Calculated properties

With PET-MAD-S 1.6+D3(BJ) (machine-learned potential), we obtain for tetragonal Na3H2At (space group I4/mmm) (remark: without LO-TO splitting) a highest optical phonon frequency at Γ of 795 cm-1.
Calculations on tetragonal Cd2GeSe4 (space group I-42m) (+1.6% biaxial strain in the (001) plane) with LDA yield an atomic volume of 27 Å^3/atom.
With BEEF-vdW, we obtain for monoclinic Pb3SSe2 (space group C2/c) (remark: doubtful) a harmonic average of the effective mass of holes over crystal directions of 0.165 m_e.
Calculations on tetragonal Ca4AsTe2Cl (space group I4/mmm) with vdW-DF yield an E_form of -1.8 eV/atom.